First-principles data

Formula & System & Functional & Remark & E(+1/0) − E$_{V}$, with E$_{V}$ of Si [eV] & Separation of the Si conduction-band bottom from the +1/0 charge-state transition level, E$_{CBM}$ − ε [eV] & (+1/0) charge transition level above the VBM of amorphous SiO$_{2}$ [eV] & E$_{C}$ − E$_{t}$ (+1/0, a-SiO$_{2}$) [eV] \\
\hline
interstitial H near the interface of SiO2 on Si(001) under 1.5% biaxial compression & 5.7 Å into the amorphous SiO2 from interface 1, bonded to 1 O at charge +1, bonded to 1 Si at charge -1 & HSE06 hybrid DFT & one site in one model; one charge is only metastable; this method missed its lab check & 1.58 & -0.63 & 5.44 & 2.04 \\